Calculated properties

| crystal | system | theory | remark | result |
|---|---|---|---|---|
| amorphous HfO2 surface with F at an areal density of 6.7 atoms/nm² | surface Hf atom (bonded to 6 O and F; 3.5 Å below the surface's top heavy atom; one of 2 alike) | r2SCAN ΔSCF on r2SCAN+rVV10 geometries | its lab check passed, but had no case like this; one small patch, and a learned potential made the glass; the surface is metastable, as it has a lower form; less sure for a transition metal in a compound | ΔE_B(Hf 4f7/2) relative to the substrate line 0.46 eV; Hf 4f7/2 initial-state shift vs. the substrate line 0.36 eV; ΔBE_final(Hf 4f7/2) vs. substrate peak 0.10 eV |
| α-cristobalite SiO2(101) surface with 4.9 single silanol groups per nm² | Hf atom (in C3H11HfO3Si; bonded to 3 O, and to 2 O of the surface) of the adsorbed product of the step Hf-O-H* + SiMe3(NMe2) → Hf-O-SiMe3* + HNMe2 (earlier: HfCl4 binds at O-H and loses Cl as HCl, then H2O replaces the grafted group's Cl with OH, releasing HCl (three times)), coverage 0.61 per nm² | r2SCAN ΔSCF on r2SCAN+rVV10 geometries | not checked against measurements; the product may have lower forms; less sure for a transition metal in a compound | Hf 4f7/2 XPS peak shift in binding energy, referenced to Hf with 4 bonded Cl neighbours in HfCl4 vapour -1.66 eV; initial-state term of ΔE_B(Hf 4f7/2) relative to Hf attached to 4 Cl in HfCl4 gas -1.40 eV; screening contribution to the Hf 4f7/2 binding energy shift with respect to Hf bound to 4 Cl atoms in gaseous HfCl4 -0.26 eV |